r2SCAN+rVV10 predicts that Zn,W-codoped polar orthorhombic Hf0.5Zr0.5O2 (Pca2₁) with 3.12% Zn and 3.12% W on the cation sites (stress-free, Hf15Zr15ZnWO64 SQS supercell, one configuration) has a Z*(Zn), mean of 2.64 e, a Z*(Hf), mean of 5.27 e, a Z*(Zr), mean of 5.33 e, a Z*(W), mean of 6.74 e and a Z*(O), mean of -2.63 e.
r2SCAN+rVV10 gives wurtzite ZnO with Li on 4.17% of the cation sites and compensating vacancies on 2.08% of the O sites (stress-free, one quasi-random Zn46Li2O47 cell) a mean Z*_⊥(Zn), perpendicular to c of 2.07 e, a mean c-axis Born effective charge of Zn of 2.10 e, a mean Z*_⊥(Li), perpendicular to c of 1.00 e, a mean c-axis Born effective charge of Li of 1.09 e, a mean Z*_⊥(O), perpendicular to c of -2.06 e and a mean c-axis Born effective charge of O of -2.10 e.